Simulation summary

We ran r2SCAN on Nb2CuZn (P4/mmm, No. 123) and found that its NN Nb–Cu separation is 2.78 Å and its NN Nb–Zn separation is 2.78 Å.
We ran r2SCAN on La2RuIr3As4 (P-4m2, No. 115) and found that its small-sphere absorption in water over the 400–700 nm range is 14 μm²/μm³ and its small-sphere absorption in water over the 700–1350 nm range is 6.3 μm²/μm³.
When NaMnSi2O6 (C2/c, No. 15) is calculated with r2SCAN+U, the elastic modulus c44 is 69.6 GPa, the elastic modulus c55 is 46.0 GPa, the elastic modulus c66 is 71.5 GPa, the elastic modulus c15 is 2.4 GPa, the elastic modulus c25 is 14.3 GPa and the elastic modulus c35 is 3.2 GPa.
When Re2O3(PO4)2 (Pnma) is calculated with r2SCAN shifted to the HSE06 gap, the a-axis refractive index at 589 nm is 4.35, the refractive index n_b at 589 nm is 2.08 and the refractive index for 589 nm light polarised parallel to the c-axis is 3.79.
When CsF3 (R-3m, No. 166) is calculated with r2SCAN + spin-orbit coupling, the spin splitting ΔE_VB is 0.00 meV, the spin-splitting coefficient α_VB is 0.00 eV Å, the spin splitting of the conduction band is 0.00 meV and the k-linear conduction-band spin-splitting coefficient is 0.00 eV Å.
We ran r2SCAN on ZrTaFe2 (Fm-3m, No. 225) and found that its V/N is 15.2 Å3/atom.
We ran r2SCAN on LaAgAu4Ga2 (R-3m) and found that its modulus of rigidity (G) is 23.7 GPa, its Young's modulus is 65.6 GPa, its negative ratio of transverse to axial strain is 0.39, its ρ_calc is 12.1 g cm⁻³, its bulk modulus under hydrostatic loading is 92.3 GPa and its A^U is 2.8.
We ran r2SCAN on SrPb2PtO6 (P21/c, No. 14) and found that its reflection dip wavelength λ_dip is 620 nm and its reflectance at the dip is 14 %.
We ran r2SCAN+rVV10 shifted to the HSE06 gap on BaSe3 (P-421m, No. 113) and found that its theoretical optical absorption onset relative to E_g is 0.24 eV, its optical absorption edge at 10 μm⁻¹ (direct transitions only) is 2.93 eV, its α_dir(589 nm) is 0.70 per μm and its photovoltaic efficiency limit of a 0.5 μm film from direct optical transitions is 17.6 %.
When Li3Ce2AgS6 (C2/m, No. 12) is calculated with r2SCAN, the energy above the convex hull is 37 meV/atom, the cohesive energy is 4.35 eV per atom and the ρ_calc is 4.10 g cm⁻³.
We ran r2SCAN+U on Sr2CrSnO6 (C2/m, No. 12) and found that its opposite-spin valence band edge below the VBM is 0.60 eV and its conduction band edge splitting ΔE_c between spin channels is 1.60 eV.
When GaNb2S4 (Imm2, No. 44) is calculated with r2SCAN, the DOS at E_F is 0.38 per eV per atom.
We ran r2SCAN on Sn3SbAs4 (Cmmm, No. 65) and found that its plasma frequency ω_p is 7.76 eV, its r.m.s. Fermi speed is 12.2 ×10⁵ m/s, its ρ_0 × λ is 10.3 ×10⁻¹⁶ Ω m², its min. plasma freq. is 7.71 eV, its maximum plasma energy ħω_p is 7.80 eV and its electrical resistivity times electron mean free path (ρ·λ) for transport along the best axis is 10.1 ×10⁻¹⁶ Ω m².
When FrCuF3 (I4/mcm, No. 140) is calculated with r2SCAN, the energy above the convex hull is 9 meV/atom, the ρ_calc is 6.50 g cm⁻³ and the ΔE_f with SOC is -2.300 eV per atom.
When Ba2AgIn4Sn3 (P-4m2, No. 115) is calculated with r2SCAN, the reflectance (λ = 450 nm) is 59 %, the reflectance (λ = 550 nm) is 58 %, the reflectance (λ = 633 nm) is 55 % and the reflectance (λ = 650 nm) is 55 %.
When Cs5Rb2OCl (Cmc21, No. 36) is calculated with r2SCAN+rVV10, the Fermi-level DOS projected onto O 2p orbitals (per eV per O atom) is 0.039 and the Fermi-level DOS projected onto Cl 3p orbitals (per eV per Cl atom) is 0.025.